First-principles data

Calculations on rhombohedral KBiTeSe (R3m) (temperature: 900, bands: hse06, carriers: holes, doping: 19) with perturbation theory (r2SCAN) yield an optical dielectric constant (AMSET input) of 9.3. With perturbation theory (r2SCAN), we obtain for KNaSn2Sb2 (P3m1) (temperature: 300, bands: hse06, carriers: electrons, doping: 19) an optical dielectric constant (AMSET input) of 10.8. With perturbation theory (r2SCAN), we obtain for monoclinic Mg3HgCd2Sb12 (C2) (temperature: 600, bands: hse06, carriers: holes, doping: 19) an optical dielectric constant (AMSET input) of 16.2. With perturbation theory (r2SCAN), we obtain for cubic TiAuAl (F-43m) (temperature: 300, bands: hse06, carriers: holes, doping: 19) an optical dielectric constant (AMSET input) of 22.0. With perturbation theory (r2SCAN), we obtain for monoclinic RaBa2SrCe3ThAs8 (C2/m) (temperature: 600, bands: hse06, carriers: holes, doping: 19) an optical dielectric constant (AMSET input) of 13.6. With perturbation theory (r2SCAN), we obtain for orthorhombic Ag2HgSiTe4 (Pmn21) an optical dielectric constant (AMSET input) of 10.6. Calculations on monoclinic LiMg2InSb4 (Pc) (temperature: 600, bands: hse06, carriers: holes, doping: 19) with perturbation theory (r2SCAN) yield an optical dielectric constant (AMSET input) of 14.4. Calculations on half-Heusler ScPtSb (F-43m) with perturbation theory (r2SCAN) yield an optical dielectric constant (AMSET input) of 16.0. Calculations on monoclinic Na2ZnSn4Ge (Cc) (temperature: 600, bands: hse06, carriers: holes, doping: 19) with perturbation theory (r2SCAN) yield an optical dielectric constant (AMSET input) of 21.1. With perturbation theory (r2SCAN), we obtain for orthorhombic Sr3LuBi3 (Pnma) an optical dielectric constant (AMSET input) of 9.4. With perturbation theory (r2SCAN), we obtain for rhombohedral GaGe2SbTe6 (R3) (temperature: 600, bands: hse06, carriers: holes, doping: 19) an optical dielectric constant (AMSET input) of 17.5. With perturbation theory (r2SCAN), we obtain for trigonal YAgTe2 (P3m1) (temperature: 900, bands: hse06, carriers: holes, doping: 19) an optical dielectric constant (AMSET input) of 8.6. Calculations on orthorhombic CuNbW2Te6 (Cmc21) (temperature: 600, bands: hse06, carriers: holes, doping: 19) with perturbation theory (r2SCAN) yield an optical dielectric constant (AMSET input) of 16.1. With perturbation theory (r2SCAN), we obtain for YScTe3Se (P-1) (temperature: 600, bands: hse06, carriers: electrons, doping: 19) an optical dielectric constant (AMSET input) of 15.8. With perturbation theory (r2SCAN), we obtain for tetragonal Ag2InGaTe4 (I-4) (temperature: 900, bands: hse06, carriers: holes, doping: 19) an optical dielectric constant (AMSET input) of 9.8. With perturbation theory (r2SCAN), we obtain for Cd2AsP (P21/c) (temperature: 900, bands: hse06, carriers: electrons, doping: 19) an optical dielectric constant (AMSET input) of 15.4.